{"compound": "hexagonal dihafnium sulfide", "space_group": "P63/mmc, hexagonal", "system": "no spin", "method": "DFT-r2SCAN", "E_f [eV/atom]": -1.17}